According to r2SCAN+U, Fe$_{3}$Ba$_{4}$O$_{10}$ in No. 64 has a hole mass along the a-axis of 5.1 m_e, a c-axis hole effective mass of 6.5 m_e and a b-axis hole mass m$_{h}$,b of 23 m_e.
According to r2SCAN+rVV10, CdF$_{2}$·2H$_{2}$O in No. 12 has a hole effective mass at 18° from [10$\bar{1}$] of 2.9 m_e, a hole effective mass at 17° from [101] of 3.8 m_e and a b-axis hole mass m$_{h}$,b of 7.9 m_e.
According to r2SCAN+rVV10, C$_{12}$H$_{12}$NaO$_{12}$Yb in No. 20 has a c-axis hole effective mass of 1.0 m_e.
At the r²SCAN level, inverse spinel SnZn$_{2}$O$_{4}$ in No. 74 shows a hole mass along the a-axis of 0.79 m_e and a b-axis hole mass m$_{h}$,b of 15 m_e.